First-principles data

the second transition state in the aqueous cleavage of the Ga-As bond of Ga(OH)2(H2O)-AsH2 (a cluster model of GaAs) by HCl, 3 further explicit waters, etchant at 1 mol/L, its parts already together, a path on which the metal first binds the new group; at this point: H transfer
functional: ωB97M-V/SMD//B3LYP-D4
Wiberg bond order (WBO) of the gallium–arsenic bond to the leaving group: 0.80
net atomic charge of the gallium centre from intrinsic atomic orbitals: 0.99 e
leaving As atom charge (IAO): 0.14 e

first intermediate, Ga-As oxidation of Ga(OH)₂(H₂O)-AsH₂ (GaAs cluster) by H₂O₂, aq., 1 further explicit water, etchant at 1 mol/L, multistep oxidation; at this point: with the bond whole and a new group other than water on the metal
functional: ωB97M-V/SMD//B3LYP-D4
Wiberg bond order (WBO) of the gallium–arsenic bond to the leaving group: 0.99
net atomic charge of the gallium centre from intrinsic atomic orbitals: 1.06 e
leaving As atom charge (IAO): -0.10 e